Compound  Symmetry  Method  Calculated band-gap energy [eV]
TlCeVCl6  P-31c, no. 163  HSE  3.8